CdZn3STe3 in Amm2 was studied in LDA+U, where its volume equals 26.0 Å³/atom.

Within SCAN+rVV10, Al3InSb3As in R3m, no. 160 is found to have a volume of 28.7 Å³/atom.